DFT results

- Ca2Pt4Al3Si [P-4m2], Sn substituting for Al (5-fold site), 1 in 12: DFT (PBEsol) density of states within about 0.4 eV of the Fermi energy 0.465 states/eV per atom
- YRuGa5 [P4/mmm]: DFT-LDA density of states within about 0.4 eV of the Fermi energy 0.325 states/eV per atom
- CuRu11Ir15Co9 [P31m]: HSEsol density of states within about 0.4 eV of the Fermi energy 0.684 states/eV per atom, spin polarization near the Fermi level 4.13 %, highest spin moment of any atom 2.251 μ_B
- ScZnGaAl [Pmmm], neutral C interstitial, simulation box of 32 atoms: DFT (PBEsol) density of states within about 0.4 eV of the Fermi energy 0.312 states/eV per atom
- MgW2O6 [Pmn21]: N12 density of states within about 0.4 eV of the Fermi energy 0.352 states/eV per atom
- CaPt4Al6 [P-6m2], In substituting for Al (5-fold site), 1/18 substitution: TM density of states within about 0.4 eV of the Fermi energy 0.362 states/eV per atom
- Ba2Pt5Si [I4mm], Ga substituting for Si, 1/4 substitution: SOGGA density of states within about 0.4 eV of the Fermi energy 0.393 states/eV per atom
- Co4GaSe8 [F-43m]: BLYP density of states within about 0.4 eV of the Fermi energy 0.614 states/eV per atom
- Mg3La4Y [P4/mmm]: AM05 density of states within about 0.4 eV of the Fermi energy 1.205 states/eV per atom
- Sn4Se3STe4 [Cm]: vdW-DF3-opt2 density of states within about 0.4 eV of the Fermi energy 0.298 states/eV per atom
- SrPd2InSi [P4/nmm], neutral Sr vacancy, simulation box of 30 atoms: HSE06 hybrid DFT density of states within about 0.4 eV of the Fermi energy 0.417 states/eV per atom
- Pd3B [Pnma], Ag substituting for Pd (13-fold site), 1 in 24: DFT (PBEsol) density of states within about 0.4 eV of the Fermi energy 0.379 states/eV per atom
- Mg4Pt2PdAu [R-3m], Ag substituting for Pt, 1/8 substitution: r²SCAN+SOC density of states within about 0.4 eV of the Fermi energy 0.319 states/eV per atom
- MoWCo3Pt4 [Cm]: r2SCAN meta-GGA density of states within about 0.4 eV of the Fermi energy 0.646 states/eV per atom, spin polarization near the Fermi level -45.00 %, highest spin moment of any atom 1.811 μ_B
- PdCuP2O7 [C2], neutral O vacancy (site 1 of 4), simulation box of 33 atoms: r2SCAN meta-GGA (remark: not the ground state) density of states within about 0.4 eV of the Fermi energy 0.135 states/eV per atom, spin polarization near the Fermi level -13.00 %, net spin magnetic moment per cell 2.999 μ_B, highest spin moment of any atom 0.724 μ_B
- La2InGe2 [P4/mbm], Zr substituting for La, x_Zr = 6.25%: r2SCAN meta-GGA density of states within about 0.4 eV of the Fermi energy 0.431 states/eV per atom
- Cr2AlC MAX phase [P63/mmc], Re substituting for Al, 1/8 substitution: r2SCAN meta-GGA (remark: doubtful) density of states within about 0.4 eV of the Fermi energy 0.614 states/eV per atom, spin polarization near the Fermi level 11.26 %, net spin magnetic moment per cell 6.377 μ_B, highest spin moment of any atom 1.901 μ_B
- Yb5Sn3 [I4/mcm]: DFT (PBEsol) (remark: doubtful: it relaxed to a cell whose proportions differ from the given one's by over 8%) density of states within about 0.4 eV of the Fermi energy 8.527 states/eV per atom
- Mo2RuAl5 [P4/mmm], Pd substituting for Ru, 1/4 substitution: v2-sregTM density of states within about 0.4 eV of the Fermi energy 0.597 states/eV per atom
- Pd6AuSb2 [C2/m], neutral Au vacancy, simulation box of 36 atoms: BEEF-vdW density of states within about 0.4 eV of the Fermi energy 0.449 states/eV per atom
- Hf2Pt2Se3Te5 [Cm], Sb substituting for Te (site 4 of 5), 10% Sb: MS-PBEl density of states within about 0.4 eV of the Fermi energy 0.228 states/eV per atom
- Y2PtSi3 [P6/mmm], Zn substituting for Si, 1/12 substitution: r2SCAN meta-GGA density of states within about 0.4 eV of the Fermi energy 0.348 states/eV per atom
- RbUCuS3 [Cmcm]: DFT-LDA density of states within about 0.4 eV of the Fermi energy 1.044 states/eV per atom, spin polarization near the Fermi level 95.63 %, highest spin moment of any atom 1.755 μ_B
- MgY4Zn2Al [R-3m]: DFT (PBEsol) density of states within about 0.4 eV of the Fermi energy 0.867 states/eV per atom